According to HISS, intermetallic SrAg2GaSn in I4mm has a computed band-gap energy of 0.0 eV.
According to HISS, the lanthanum aluminum oxide La3AlO in Pm-3m (on the lattice of La3SnO) has a computed band-gap energy of 0.0 eV.